Relaxed structures from a DFT study of Te on Sb's site at the Sb core of the 30° Shockley partial in AlSb (F-43m)

They can include metastable forms and reference structures, such as a clean host or a free molecule. Learned potentials proposed many of the starting structures, and made any amorphous part.

The defect in the dipole's cell (Al288Sb287Te, charge -2, net moment 1 μB), relaxed in r2SCAN:
576
Lattice="23.3494 -21.4254 1.0394 22.1577 21.4254 -0.9375 0 0 17.4789" pbc="T T T"
Sb 13.612 10.244 -0.4
Al 16.153 11.128 -0.262
Al 31.304 11.174 -0.324
Sb 18.727 6.679 -0.214
Sb 26.317 6.679 -0.178
Al 21.256 7.563 -0.177
Al 28.83 7.573 -0.236
Sb 21.233 10.24 -0.188
Sb 28.8 10.246 -0.237
Al 23.76 11.131 -0.181
Sb 16.182 13.811 -0.232
Al 18.721 14.697 -0.151
Al 26.292 14.705 -0.168
Al 18.79 4.002 -0.144
Al 26.388 4.005 -0.121
Sb 23.768 13.807 -0.139
Sb 18.786 17.373 -0.057
Sb 26.331 17.38 -0.08
Al 16.456 0.441 0.031
Al 21.325 18.28 -0.025
Sb 13.961 -0.475 0.111
Al 14.111 -3.144 0.275
Al 29.268 -3.118 0.251
Sb 31.912 -7.563 0.422
Sb 34.463 -3.909 0.416
Al 11.652 -6.711 0.492
Al 34.444 -6.614 0.524
Sb 11.623 -4.043 0.52
Sb 9.138 -7.594 0.657
Al 6.699 -3.151 0.815
Al 37.023 -3.064 0.913
Sb 6.863 -0.475 1.023
Al 4.371 0.456 1.049
Sb 44.861 -0.464 1.185
Al 42.374 0.451 1.243
Sb 4.627 3.129 1.334
Sb 37.187 -0.403 1.371
Al 7.2 3.984 1.429
Sb 7.248 6.673 1.506
Al 37.577 4.083 1.62
Sb 37.62 6.744 1.657
Al 9.798 7.536 1.702
Sb 12.416 3.051 1.833
Sb 35.069 3.263 1.811
Al 32.587 7.631 1.805
Sb 32.57 10.289 1.832
Al 12.344 11.168 1.76
Sb 14.905 6.666 1.868
Sb 30.095 6.685 1.94
Sb 17.429 10.242 1.935
Al 14.948 3.979 1.954
Al 30.158 4.009 2.004
Sb 22.53 6.675 2.015
Al 17.44 7.56 1.958
Al 25.049 7.563 2.007
Sb 25.017 10.235 2
Al 19.963 11.129 1.994
Al 27.535 11.125 1.959
Sb 19.981 13.807 2.035
Sb 27.527 13.793 2.003
Sb 32.738 -0.451 2.118
Sb 20.081 3.115 2.059
Sb 27.653 3.111 2.068
Al 22.599 4.001 2.075
Al 22.511 14.703 2.056
Sb 22.565 17.378 2.149
Al 25.095 18.29 2.129
Sb 17.757 -0.454 2.214
Sb 25.303 -0.458 2.215
Al 20.25 0.444 2.201
Al 27.811 0.438 2.179
Al 12.644 0.401 2.273
Sb 20.395 -18.295 2.402
Al 22.919 -17.392 2.371
Sb 22.992 -14.715 2.447
Al 22.992 -6.688 2.444
Sb 22.931 -4.014 2.367
Al 17.875 -3.125 2.373
Al 25.451 -3.129 2.376
Al 17.974 -13.802 2.506
Al 25.523 -13.824 2.463
Sb 17.979 -11.133 2.529
Sb 25.548 -11.146 2.486
Al 28.084 -10.268 2.541
Al 20.496 -10.246 2.482
Sb 20.472 -7.574 2.457
Sb 28.074 -7.588 2.502
Al 15.427 -6.703 2.521
Sb 15.38 -4.034 2.454
Sb 30.564 -4.012 2.479
Al 33.089 -3.076 2.532
Al 12.941 -10.285 2.636
Sb 12.929 -7.631 2.636
Al 30.606 -6.691 2.582
Al 35.05 0.724 2.619
Sb 33.168 -11.187 2.69
Sb 35.715 -7.557 2.741
Al 10.394 -3.225 2.772
Al 7.882 -6.738 2.873
Al 38.264 -6.701 2.982
Sb 7.888 -4.086 2.973
Sb 38.321 -4.021 3.074
Al 40.884 -3.144 3.177
Sb 10.438 -0.642 3.235
Sb 3.089 -0.452 3.216
Al 8.062 0.438 3.262
Al 0.595 0.454 3.289
Sb 41.135 -0.474 3.41
Al 38.643 0.4 3.512
Sb 8.472 3.086 3.625
Sb 38.798 3.101 3.753
Sb 11.07 6.604 3.919
Al 36.365 7.629 3.857
Al 11.068 3.891 3.96
Al 33.867 4.189 4.006
Sb 33.828 6.827 3.997
Al 13.603 7.546 4.027
Sb 13.611 10.245 3.97
Al 31.308 11.142 4.044
Al 28.832 7.57 4.131
Sb 28.797 10.238 4.132
Al 16.15 11.134 4.109
Sb 16.174 13.82 4.141
Sb 16.273 3.104 4.168
Sb 31.425 3.112 4.176
Al 18.792 4.004 4.225
Al 26.383 3.999 4.247
Sb 18.73 6.68 4.156
Sb 26.318 6.673 4.19
Al 21.257 7.564 4.193
Sb 21.233 10.239 4.18
Al 23.758 11.131 4.189
Sb 23.766 13.805 4.231
Al 18.715 14.701 4.223
Al 26.287 14.705 4.203
Al 31.519 0.415 4.328
Sb 23.873 3.108 4.271
Sb 18.773 17.378 4.325
Sb 26.328 17.378 4.291
Al 21.313 18.284 4.349
Sb 14.047 -0.474 4.431
Sb 21.522 -0.451 4.401
Sb 29.021 -0.459 4.408
Al 16.516 0.434 4.397
Al 24.028 0.436 4.387
Sb 24.168 -18.292 4.546
Al 21.654 -3.122 4.539
Al 19.142 -17.399 4.603
Al 26.714 -17.396 4.567
Sb 26.786 -14.716 4.646
Al 21.734 -13.823 4.639
Sb 24.261 -7.581 4.639
Al 19.204 -6.685 4.64
Sb 19.145 -4.014 4.566
Sb 26.732 -4.025 4.585
Al 14.111 -3.15 4.639
Al 29.256 -3.122 4.628
Sb 19.214 -14.719 4.675
Al 29.336 -13.852 4.73
Sb 29.364 -11.161 4.737
Sb 21.752 -11.145 4.664
Al 24.278 -10.257 4.666
Al 16.718 -10.246 4.722
Sb 16.694 -7.579 4.703
Al 26.79 -6.7 4.671
Sb 14.207 -11.139 4.814
Sb 31.916 -7.563 4.791
Sb 34.479 -3.908 4.781
Al 31.902 -10.262 4.852
Al 11.687 -6.82 4.862
Al 34.449 -6.616 4.891
Sb 11.677 -4.194 4.871
Sb 9.146 -7.628 5.028
Al 6.682 -3.112 5.184
Al 35.106 0.724 5.235
Al 37.062 -3.099 5.262
Sb 6.779 -0.439 5.431
Al 4.314 0.461 5.436
Sb 44.826 -0.458 5.564
Al 42.326 0.448 5.641
Sb 37.416 -0.472 5.722
Sb 4.62 3.131 5.71
Al 7.203 3.966 5.82
Sb 7.248 6.66 5.888
Al 37.602 4.086 5.955
Sb 37.628 6.746 6.018
Sb 35.112 3.24 6.135
Al 9.797 7.531 6.072
Al 12.342 11.168 6.13
Sb 12.43 3.041 6.199
Sb 14.908 6.668 6.235
Al 32.581 7.637 6.213
Sb 32.57 10.291 6.223
Al 14.95 3.982 6.316
Al 30.147 4.013 6.343
Sb 30.089 6.688 6.311
Al 17.441 7.561 6.325
Sb 17.429 10.241 6.302
Al 27.536 11.126 6.328
Sb 20.084 3.116 6.429
Sb 27.645 3.11 6.438
Al 22.601 4.001 6.447
Sb 22.532 6.675 6.384
Al 25.051 7.562 6.375
Sb 25.018 10.235 6.369
Al 19.963 11.126 6.363
Sb 19.981 13.802 6.402
Sb 27.53 13.793 6.37
Al 22.509 14.699 6.424
Sb 10.343 -0.672 6.515
Sb 32.954 -0.391 6.473
Sb 22.561 17.373 6.515
Al 25.086 18.285 6.494
Sb 17.773 -0.453 6.601
Sb 25.273 -0.462 6.6
Al 12.742 0.384 6.6
Al 20.263 0.445 6.579
Al 27.77 0.437 6.577
Al 22.91 -17.393 6.741
Sb 22.925 -4.016 6.739
Al 17.878 -3.125 6.747
Al 25.444 -3.132 6.749
Sb 20.383 -18.296 6.775
Sb 22.989 -14.714 6.817
Al 25.522 -13.823 6.832
Sb 20.47 -7.574 6.829
Al 22.988 -6.689 6.816
Sb 15.383 -4.031 6.824
Sb 30.588 -3.99 6.843
Al 17.979 -13.799 6.872
Sb 17.979 -11.13 6.899
Sb 25.55 -11.143 6.854
Al 28.087 -10.263 6.909
Al 20.495 -10.245 6.852
Sb 28.084 -7.579 6.87
Al 15.428 -6.7 6.895
Al 30.618 -6.676 6.949
Al 33.119 -3.041 6.889
Al 12.947 -10.302 7.028
Sb 12.944 -7.656 7.037
Al 10.417 -3.246 7.044
Sb 33.167 -11.191 7.06
Sb 35.71 -7.557 7.114
Al 7.882 -6.727 7.229
Sb 7.895 -4.073 7.324
Al 38.257 -6.698 7.363
Sb 38.303 -4.015 7.47
Al 40.863 -3.133 7.558
Sb 3.05 -0.458 7.592
Al 8.191 0.357 7.664
Al 0.579 0.459 7.656
Sb 41.048 -0.455 7.822
Al 38.546 0.479 7.965
Sb 8.503 3.039 8.002
Sb 38.78 3.154 8.138
Al 36.37 7.602 8.231
Al 11.078 3.888 8.325
Sb 11.075 6.602 8.285
Sb 13.612 10.245 8.339
Al 33.864 4.061 8.351
Sb 33.854 6.73 8.358
Al 13.604 7.546 8.394
Al 31.302 11.169 8.413
Sb 16.268 3.109 8.534
Sb 31.388 3.136 8.536
Sb 18.729 6.68 8.525
Al 28.829 7.569 8.504
Sb 28.799 10.24 8.502
Al 16.152 11.129 8.477
Sb 16.18 13.811 8.508
Al 31.601 0.473 8.616
Sb 23.876 3.11 8.644
Al 18.79 4.004 8.593
Al 26.387 4.004 8.62
Sb 26.315 6.676 8.562
Al 21.257 7.564 8.563
Sb 21.233 10.24 8.551
Al 23.758 11.131 8.558
Sb 23.764 13.805 8.6
Al 18.719 14.697 8.588
Al 26.286 14.706 8.568
Sb 29.093 -0.451 8.744
Sb 18.781 17.373 8.684
Sb 26.326 17.378 8.655
Al 21.319 18.281 8.716
Sb 14.003 -0.467 8.823
Sb 21.515 -0.453 8.786
Al 16.481 0.438 8.758
Al 24.015 0.437 8.773
Sb 24.164 -18.289 8.915
Al 26.708 -17.39 8.934
Sb 19.142 -4.017 8.941
Al 21.65 -3.124 8.913
Al 19.142 -17.391 8.98
Sb 19.212 -14.712 9.047
Sb 26.784 -14.711 9.017
Al 21.733 -13.82 9.01
Sb 21.754 -11.142 9.035
Al 24.28 -10.254 9.035
Sb 24.265 -7.577 9.008
Al 19.201 -6.688 9.015
Al 26.794 -6.695 9.039
Sb 26.74 -4.017 8.952
Al 14.104 -3.139 8.999
Al 29.267 -3.118 8.991
Al 29.334 -13.847 9.099
Sb 29.363 -11.157 9.107
Al 16.714 -10.253 9.095
Sb 16.691 -7.583 9.077
Sb 14.207 -11.163 9.2
Al 31.901 -10.262 9.22
Sb 31.912 -7.564 9.161
Al 11.673 -6.76 9.216
Sb 11.649 -4.12 9.225
Sb 34.463 -3.909 9.156
Al 34.444 -6.615 9.263
Sb 9.143 -7.603 9.39
Al 6.684 -3.122 9.544
Al 37.024 -3.064 9.653
Sb 6.759 -0.45 9.787
Al 4.297 0.463 9.788
Sb 44.849 -0.464 9.932
Al 42.366 0.45 9.987
Sb 37.192 -0.404 10.111
Sb 4.619 3.131 10.072
Al 7.208 3.96 10.166
Sb 7.248 6.657 10.25
Al 37.578 4.082 10.363
Sb 37.622 6.743 10.406
Al 9.797 7.53 10.435
Al 32.587 7.632 10.545
Al 12.343 11.167 10.499
Sb 12.434 3.045 10.569
Sb 35.07 3.263 10.552
Sb 14.909 6.672 10.604
Sb 32.571 10.29 10.571
Sb 10.266 -0.606 10.662
Al 14.949 3.986 10.685
Al 30.158 4.01 10.745
Sb 30.096 6.686 10.68
Al 17.442 7.563 10.695
Al 25.049 7.564 10.747
Sb 17.43 10.244 10.675
Sb 25.019 10.236 10.739
Al 19.963 11.13 10.734
Al 27.537 11.13 10.695
Sb 27.532 13.798 10.735
Sb 20.079 3.115 10.798
Sb 27.653 3.111 10.809
Al 22.597 4.001 10.816
Sb 22.53 6.675 10.755
Sb 19.98 13.808 10.775
Al 22.51 14.702 10.794
Sb 32.74 -0.451 10.858
Al 27.811 0.438 10.921
Sb 22.561 17.378 10.889
Al 25.089 18.289 10.86
Sb 17.741 -0.451 10.968
Sb 25.303 -0.458 10.959
Al 12.654 0.379 10.973
Al 20.239 0.444 10.952
Sb 20.391 -18.295 11.142
Al 22.914 -17.39 11.11
Sb 22.93 -4.014 11.11
Al 17.869 -3.123 11.117
Al 25.45 -3.129 11.117
Sb 22.991 -14.713 11.187
Al 17.974 -13.801 11.248
Al 25.521 -13.822 11.202
Sb 25.547 -11.145 11.225
Al 20.496 -10.246 11.223
Sb 20.472 -7.573 11.201
Sb 28.074 -7.587 11.241
Al 22.991 -6.688 11.186
Sb 15.371 -4.025 11.189
Sb 30.564 -4.012 11.218
Sb 17.979 -11.132 11.272
Al 28.083 -10.267 11.278
Al 15.422 -6.693 11.263
Al 30.606 -6.691 11.321
Al 33.089 -3.076 11.271
Sb 33.167 -11.191 11.428
Al 12.939 -10.275 11.392
Sb 12.924 -7.619 11.396
Al 10.384 -3.121 11.38
Al 35.053 0.723 11.359
Sb 35.714 -7.558 11.481
Al 7.886 -6.722 11.596
Al 38.263 -6.702 11.722
Sb 7.904 -4.069 11.684
Sb 38.321 -4.022 11.815
Al 40.884 -3.145 11.919
Sb 3.06 -0.453 11.97
Al 8.209 0.379 11.96
Al 0.575 0.456 12.044
Sb 41.136 -0.476 12.157
Al 38.644 0.397 12.255
Sb 8.492 3.054 12.364
Sb 38.799 3.097 12.495
Al 36.364 7.638 12.603
Al 11.065 3.897 12.674
Al 33.868 4.19 12.746
Sb 11.074 6.608 12.655
Sb 33.829 6.83 12.738
Sb 13.612 10.246 12.709
Al 13.605 7.547 12.762
Al 16.151 11.135 12.848
Al 31.312 11.152 12.78
Sb 16.265 3.109 12.904
Sb 31.427 3.114 12.916
Sb 18.728 6.678 12.895
Sb 26.32 6.676 12.929
Al 21.256 7.563 12.933
Al 28.833 7.577 12.87
Sb 21.234 10.239 12.92
Sb 28.8 10.247 12.87
Al 23.759 11.131 12.928
Sb 16.175 13.821 12.882
Al 26.291 14.705 12.934
Sb 23.873 3.109 13.011
Al 18.789 4.002 12.965
Al 26.384 4.001 12.987
Sb 23.768 13.806 12.968
Al 18.717 14.701 12.964
Sb 26.328 17.378 13.022
Sb 21.516 -0.45 13.147
Sb 29.024 -0.459 13.147
Al 16.459 0.439 13.134
Al 24.024 0.437 13.131
Al 31.522 0.417 13.067
Sb 18.775 17.377 13.067
Al 21.316 18.283 13.091
Sb 13.971 -0.477 13.178
Sb 24.164 -18.29 13.286
Al 19.142 -17.399 13.344
Al 26.709 -17.392 13.298
Sb 19.14 -4.011 13.309
Sb 26.733 -4.024 13.324
Al 21.65 -3.122 13.281
Sb 19.215 -14.72 13.415
Sb 26.784 -14.713 13.386
Al 21.734 -13.824 13.38
Sb 21.754 -11.146 13.404
Al 24.279 -10.257 13.406
Sb 16.689 -7.573 13.445
Sb 24.263 -7.581 13.379
Al 19.202 -6.683 13.383
Al 26.791 -6.699 13.41
Al 14.106 -3.144 13.377
Al 29.257 -3.122 13.368
Al 29.334 -13.848 13.461
Sb 29.364 -11.158 13.475
Al 16.716 -10.24 13.464
Sb 31.916 -7.563 13.53
Sb 34.479 -3.909 13.521
Sb 14.203 -11.128 13.568
Al 31.903 -10.262 13.588
Al 11.657 -6.727 13.584
Al 34.449 -6.616 13.63
Sb 11.623 -4.069 13.557
Sb 9.144 -7.613 13.755
Al 6.687 -3.131 13.894
Al 37.061 -3.1 14.003
Al 35.107 0.723 13.974
Sb 6.817 -0.452 14.108
Al 4.341 0.467 14.152
Sb 44.826 -0.459 14.322
Al 42.327 0.447 14.391
Sb 4.626 3.136 14.44
Sb 37.414 -0.473 14.463
Al 7.205 3.981 14.523
Sb 7.248 6.67 14.62
Al 37.603 4.084 14.694
Sb 37.63 6.744 14.756
Al 9.797 7.537 14.804
Sb 12.413 3.051 14.939
Sb 35.112 3.24 14.874
Al 12.343 11.168 14.869
Sb 14.902 6.664 14.974
Sb 30.091 6.693 15.049
Al 32.582 7.645 14.951
Sb 17.429 10.238 15.042
Sb 32.568 10.302 14.961
Al 14.95 3.978 15.057
Al 30.149 4.017 15.081
Sb 22.532 6.675 15.124
Al 17.439 7.557 15.065
Al 25.052 7.565 15.114
Sb 25.021 10.239 15.108
Al 19.963 11.125 15.102
Al 27.54 11.132 15.067
Sb 19.985 13.802 15.142
Sb 27.534 13.803 15.107
Sb 32.955 -0.391 15.213
Sb 20.08 3.115 15.169
Sb 27.647 3.113 15.177
Al 22.6 4 15.187
Al 22.514 14.7 15.163
Al 25.1 18.287 15.231
Te 10.333 -0.636 15.349
Sb 25.277 -0.462 15.337
Sb 17.734 -0.449 15.338
Al 20.238 0.444 15.317
Al 27.773 0.439 15.315
Sb 22.571 17.376 15.255
Al 12.756 0.416 15.368
Sb 20.384 -18.297 15.516
Al 22.912 -17.393 15.482
Sb 22.927 -4.017 15.477
Al 17.869 -3.12 15.486
Al 25.446 -3.132 15.487
Sb 22.99 -14.715 15.558
Al 17.98 -13.799 15.611
Al 25.522 -13.823 15.572
Sb 17.981 -11.131 15.636
Sb 25.551 -11.143 15.595
Al 28.087 -10.26 15.646
Al 20.497 -10.246 15.591
Sb 20.472 -7.575 15.567
Sb 28.084 -7.578 15.609
Al 15.42 -6.694 15.635
Al 22.99 -6.689 15.555
Sb 15.369 -4.026 15.564
Sb 30.589 -3.99 15.583
Al 33.12 -3.041 15.629
Al 30.619 -6.675 15.688
Sb 33.167 -11.187 15.799
Al 12.932 -10.253 15.764
Sb 12.911 -7.589 15.767
Al 10.403 -3.246 15.792
Sb 35.711 -7.557 15.854
Al 7.891 -6.73 15.963
Al 38.258 -6.698 16.103
Sb 7.888 -4.066 16.052
Sb 38.303 -4.016 16.211
Al 40.864 -3.134 16.298
Sb 3.103 -0.455 16.33
Al 8.094 0.435 16.327
Al 0.614 0.456 16.399
Sb 41.045 -0.456 16.566
Al 38.543 0.478 16.706
Sb 8.497 3.076 16.725
Sb 38.781 3.153 16.877
Sb 11.071 6.613 17.025
Al 36.367 7.609 16.961
Al 11.08 3.906 17.069
Al 33.864 4.063 17.089
Sb 33.853 6.732 17.095
Al 13.606 7.546 17.136
Sb 16.263 3.11 17.278
Sb 31.389 3.137 17.274
Al 31.602 0.474 17.355
Sb 23.877 3.11 17.382
Sb 21.515 -0.453 17.512
Sb 29.095 -0.45 17.482
Al 24.016 0.438 17.506
Al 21.651 -3.125 17.649
Sb 24.172 -18.29 17.653
Al 19.144 -17.392 17.719
Al 26.715 -17.394 17.67
Sb 24.266 -7.578 17.747
Al 19.202 -6.689 17.749
Sb 19.142 -4.017 17.674
Sb 26.741 -4.018 17.691
Sb 19.213 -14.713 17.786
Sb 26.787 -14.714 17.756
Al 21.734 -13.821 17.75
Al 29.332 -13.841 17.832
Sb 29.362 -11.153 17.844
Sb 21.756 -11.143 17.774
Al 16.714 -10.254 17.83
Al 24.281 -10.255 17.775
Sb 16.691 -7.585 17.81
Al 26.796 -6.695 17.778
Sb 14.203 -11.154 17.919
Al 31.902 -10.261 17.959
